Computed values

compound; space group; method; formation energy [eV per atom]
Cs2Ce2SeS3; P3m1; r2SCAN+rVV10; -2.10